{"compound": "La2CuZnSi2", "space_group": "P-6m2", "system": "(11-20) face, 4.2 Å thick film", "method": "AM05", "density of states within about 0.2 eV of the Fermi level [states/eV per atom]": 0.871}
{"compound": "Sc3Ir2Ga4", "system": "(001) film, about 14 Å thick (on the ordered crystal's own axes)", "method": "rev-vdW-DF2", "density of states within about 0.2 eV of the Fermi level [states/eV per atom]": 0.582}
{"compound": "CrNi5Zn4", "space_group": "P4/mmm", "system": "(110) face, 3.6 Å thick film", "method": "r2SCAN+rVV10", "density of states within about 0.2 eV of the Fermi level [states/eV per atom]": 0.869}
{"compound": "La2ZnSi", "space_group": "P21/m", "system": "(010) surface, 10.3 Å film", "method": "r2SCAN+SOC", "density of states within about 0.2 eV of the Fermi level [states/eV per atom]": 0.887}
{"compound": "WAs2", "space_group": "Cmc21", "system": "(010) face, 17.6 Å thick film", "method": "DFT-r2SCAN", "density of states within about 0.2 eV of the Fermi level [states/eV per atom]": 0.290}
{"compound": "HfZrCS", "space_group": "R3m", "system": "(11-20) face, 8.4 Å thick film", "method": "r2SCAN+rVV10", "density of states within about 0.2 eV of the Fermi level [states/eV per atom]": 0.379}
{"compound": "NiB", "space_group": "Pnma", "system": "(110) face, 7.8 Å thick film", "method": "DFT-r2SCAN", "density of states within about 0.2 eV of the Fermi level [states/eV per atom]": 0.378}
{"compound": "CaNi2In2", "space_group": "C2/m", "method": "DFT-PBEsol", "density of states within about 0.2 eV of the Fermi level [states/eV per atom]": 0.632}
{"compound": "Ca2MgPt2", "space_group": "Immm", "method": "r2SCAN+rVV10+SOC", "density of states within about 0.2 eV of the Fermi level [states/eV per atom]": 0.398}
{"compound": "MgRuO4", "system": "thin film exposing the (001) face, thickness ≈ 8 Å, indexed as {101} in the underlying tetragonal cell", "method": "DFT (LDA)", "density of states within about 0.2 eV of the Fermi level [states/eV per atom]": 0.854}
{"compound": "ScPt2In", "space_group": "Fm-3m", "system": "(110) face, 9.2 Å thick film", "method": "BLYP", "density of states within about 0.2 eV of the Fermi level [states/eV per atom]": 0.439}
{"compound": "Ru5Ni3", "space_group": "P3m1", "system": "(11-20) face, 5.3 Å thick film", "method": "DFT-PBEsol", "density of states within about 0.2 eV of the Fermi level [states/eV per atom]": 1.616, "spin polarisation near the Fermi level [%]": -13.69, "largest spin moment on one atom [μB]": 0.489}
{"compound": "HfZrW2C4", "space_group": "C2/m", "method": "DFT-PBEsol", "density of states within about 0.2 eV of the Fermi level [states/eV per atom]": 0.288, "shear modulus (Hill average) [GPa]": 217.9, "Young's modulus (Hill average) [GPa]": 531.7, "Poisson's ratio (Hill average)": 0.220, "longitudinal speed of sound in a polycrystal [km/s]": 6.904, "transverse speed of sound in a polycrystal [km/s]": 4.135}
{"compound": "CaRuSn", "system": "thin film exposing the (100) face, thickness: approx. 9 Å, indexing: ordered cell, substitution: Sr for outermost Ca", "method": "rev-vdW-DF2", "density of states within about 0.2 eV of the Fermi level [states/eV per atom]": 0.789}
{"compound": "FeCo5Ni12", "space_group": "Cmmm", "system": "(100) face, 10.4 Å thick film", "method": "DFT-HSE06", "density of states within about 0.2 eV of the Fermi level [states/eV per atom]": 0.210, "spin polarisation near the Fermi level [%]": 27.94, "largest spin moment on one atom [μB]": 3.364}
{"compound": "TaRhNiZn", "space_group": "I-4m2", "method": "DFT-PBEsol", "density of states within about 0.2 eV of the Fermi level [states/eV per atom]": 0.541, "mean Fermi velocity [10⁵ m/s]": 1.762, "shear modulus (Hill average) [GPa]": 67.48, "Young's modulus (Hill average) [GPa]": 184.1, "elastic constant C11 [GPa]": 252.4, "elastic constant C12 [GPa]": 220.3}